## Ca2Cu4AsP3 (P-4m2)
r²SCAN results
As quadrupolar coupling constant CQ (absolute value): 145 MHz
highest zero-field quadrupole resonance frequency of the As nuclei: 72.4 MHz

## UCsTe2 (P6_3/mmc)
HSE06 results
calculated minimum vertical gap between the valence and conduction bands: 1.17 eV

## PbLi2Cl4 (I-42d)
HSE06 results
calculated bandgap: 4.29 eV

## ScHoK2Te4 (P2/m)
r²SCAN+rVV10 shifted to the HSE06 gap results
index of refraction at 589 nm for light polarized perpendicular to the ab-plane: 2.67
refractive index at 589 nm for light polarized along b: 3.14
index of refraction for a-polarized light (589 nm): 3.16